According to r²SCAN, an O atom (bonded to 2 In and 1 Ga; 3.66 Å from the defect) at an O vacancy holding one H (charge -1; as H on metal; the missing O was bonded to 1 In, 1 Ga and 1 Zn; nearest metals In at 2.0 Å, Zn at 2.0 Å, Ga at 2.0 Å, Ga at 3.0 Å and Zn at 3.7 Å) in reduced-density amorphous InGaZnO4 (ρ = 4.75 g cm⁻³) (remark: such values missed their lab check; a learned potential made the glass; it may ionize in a larger cell; metals trap two of the electrons, and in HSE06 such forms are almost never as stable as charge +1) has a quadrupole coupling C_Q of ¹⁷O of 5.62 MHz and a field-gradient asymmetry η of 0.25.

At the r²SCAN level, an O atom (bonded to 2 Ga and 1 Zn; 3.09 Å from the defect) at an O vacancy (charge +2; the missing O was bonded to 1 In and 3 Ga; nearest metals Ga at 2.2 Å, In at 2.3 Å, Ga at 2.5 Å, Ga at 2.6 Å and Ga at 3.0 Å) in amorphous indium gallium zinc oxide with an atomic ratio of In:Ga:Zn = 1:3:2 (remark: such values missed their lab check; a learned potential made the glass) shows a quadrupole coupling C_Q of ¹⁷O of 5.62 MHz and a field-gradient asymmetry η of 0.63.

At the LAK on r2SCAN geometries level, an O atom (bonded to 1 In and 2 Ga at 1.86 to 2.17 Å) in amorphous indium gallium zinc oxide with an atomic ratio of In:Ga:Zn = 4:2:3 (quenched structure 2, no defects) (remark: such values missed their lab check; a learned potential made the glass) shows a quadrupole coupling C_Q of ¹⁷O of 4.28 MHz.

According to HSE06 on r2SCAN geometries, an O atom (bonded to 3 Ga; 1.55 Å from the defect) at interstitial H (charge +1; as a hydroxyl; nearest metals In at 2.4 Å, Ga at 2.5 Å, Ga at 2.6 Å, Ga at 2.8 Å and Ga at 3.0 Å) in amorphous indium gallium zinc oxide with an atomic ratio of In:Ga:Zn = 1:4:1 (remark: such values missed their lab check; a learned potential made the glass) has a quadrupole coupling C_Q of ¹⁷O of -3.63 MHz.

At the HSE06 on r2SCAN geometries level, an O atom (bonded to 2 In and 1 Ga; 2.71 Å from the defect) at an O vacancy holding one H (charge +1; as H on metal; the missing O was bonded to 1 In and 2 Ga; nearest metals Ga at 1.9 Å, Ga at 2.0 Å, In at 2.3 Å, In at 3.3 Å and Ga at 3.5 Å) in a-In-Ga-O (cation ratio In:Ga = 1:2) (remark: such values missed their lab check; a learned potential made the glass) shows a quadrupole coupling C_Q of ¹⁷O of 4.21 MHz.

At the r²SCAN level, an O atom (bonded to 3 Ga; 2.78 Å from the defect) at interstitial H (charge -1; as a hydroxyl; nearest metals Ga at 2.5 Å, Ga at 2.5 Å, Ga at 2.8 Å, Ga at 3.0 Å and Ga at 3.0 Å) in amorphous-phase Ga2O3 (remark: such values missed their lab check; a learned potential made the glass; metals trap two of the electrons, and in HSE06 such forms are almost never as stable as charge +1; includes a lasting rearrangement of the glass) shows a quadrupole coupling C_Q of ¹⁷O of 5.44 MHz and a field-gradient asymmetry η of 0.64.

At the r²SCAN level, an O atom (bonded to 1 In and 3 Zn at 1.89 to 2.41 Å) in a-In-Zn-O (cation ratio In:Zn = 1:3) (quenched structure 4, no defects) (remark: such values missed their lab check; a learned potential made the glass; the sign means little, as η is near 1) shows a quadrupole coupling C_Q of ¹⁷O of -1.36 MHz and a field-gradient asymmetry η of 0.92.

At the HSE06 on r2SCAN geometries level, an O atom (bonded to 1 In, 1 Ga and 1 Zn; 2.72 Å from the defect) at an O vacancy holding one H (charge -1; as H on metal; the missing O was bonded to 3 In and 1 Zn; nearest metals In at 1.7 Å, In at 2.1 Å, In at 2.5 Å, In at 2.7 Å and Zn at 3.7 Å) in amorphous indium gallium zinc oxide with an atomic ratio of In:Ga:Zn = 3:1:2 (remark: such values missed their lab check; a learned potential made the glass; it may ionize in a larger cell; metals trap two of the electrons, and in HSE06 such forms are almost never as stable as charge +1) shows a quadrupole coupling C_Q of ¹⁷O of 5.74 MHz.

According to LAK on r2SCAN geometries, an O atom (bonded to 3 Ga; 2.22 Å from the defect) at an O vacancy holding one H (charge -1; as H on metal; the missing O was bonded to 3 Ga; nearest metals Ga at 1.4 Å, Ga at 1.6 Å, Ga at 2.2 Å, Ga at 3.4 Å and Zn at 3.4 Å) in a-Ga-Zn-O (cation ratio Ga:Zn = 2:1) (remark: such values missed their lab check; a learned potential made the glass; metals trap two of the electrons, and in HSE06 such forms are almost never as stable as charge +1) has a quadrupole coupling C_Q of ¹⁷O of 5.78 MHz.

At the r²SCAN level, an O atom (bonded to 1 Ga and 2 Zn; 3.38 Å from the defect) at an O vacancy (charge +2; the missing O was bonded to 1 In and 2 Ga; nearest metals In at 2.0 Å, Ga at 2.6 Å, Ga at 2.7 Å, Zn at 3.1 Å and Zn at 3.3 Å) in amorphous indium gallium zinc oxide with an atomic ratio of In:Ga:Zn = 2:1:1 (remark: such values missed their lab check; a learned potential made the glass) shows a quadrupole coupling C_Q of ¹⁷O of 4.77 MHz and a field-gradient asymmetry η of 0.44.

According to LAK on r2SCAN geometries, an O atom (bonded to 1 In and 3 Zn; 3.28 Å from the defect) at an O vacancy holding one H (charge +1; as H on metal; the missing O was bonded to 2 Ga and 1 Zn; nearest metals Ga at 1.8 Å, Zn at 2.3 Å, Ga at 2.3 Å, Zn at 3.1 Å and Ga at 3.1 Å) in amorphous indium gallium zinc oxide with an atomic ratio of In:Ga:Zn = 1:3:6 (remark: such values missed their lab check; a learned potential made the glass) has a quadrupole coupling C_Q of ¹⁷O of 1.89 MHz.

At the r2SCAN with semicore states level, an O atom (bonded to 1 In and 2 Ga at 1.81 to 2.35 Å) in amorphous indium gallium zinc oxide with an atomic ratio of In:Ga:Zn = 4:1:1 (quenched structure 2, no defects) (remark: such values missed their lab check; a learned potential made the glass) shows a quadrupole coupling C_Q of ¹⁷O of 4.74 MHz.

According to HSE06 on r2SCAN geometries, an O atom (bonded to 2 In and 1 Ga at 1.81 to 2.21 Å) in amorphous indium gallium zinc oxide with an atomic ratio of In:Ga:Zn = 2:2:1 (quenched structure 6, no defects) (remark: such values missed their lab check; a learned potential made the glass) has a quadrupole coupling C_Q of ¹⁷O of 5.26 MHz.